formula; symmetry; method; result
Co₂NdB₂; No. 139; r²SCAN; "mean Bader charge on neodymium atoms 1.59 e; mean Bader charge on cobalt atoms -0.18 e; mean Bader charge on boron atoms -0.62 e"
VHf₂LiF₁₁; No. 12; r2SCAN+U; "mean Bader charge on lithium atoms 0.94 e; mean Bader charge on hafnium atoms 2.93 e; mean Bader charge on vanadium atoms 1.67 e; mean Bader charge on fluorine atoms -0.77 e"
AuSc₂S; No. 63; r²SCAN; "mean Bader charge on scandium atoms 1.66 e; mean Bader charge on gold atoms -1.72 e; mean Bader charge on sulfur atoms -1.60 e"
MnTl₂CsBr₅; No. 140; r2SCAN+U+rVV10; "mean Bader charge on cesium atoms 0.84 e; mean Bader charge on thallium atoms 0.70 e; mean Bader charge on manganese atoms 1.29 e; mean Bader charge on bromine atoms -0.71 e"